Computed values

[r2SCAN+rVV10] Nd-substituted polar orthorhombic ZrO2 with Nd on 6.25% of cation sites and 1.56% of the O sites vacant to compensate it, (111) film, equibiaxial strain -2%, one SQS realization, cell contents Zr30Nd2O63: mean Born charge of neodymium = 4.20 e, mean Born charge of zirconium = 5.35 e, mean Born charge of oxygen = -2.68 e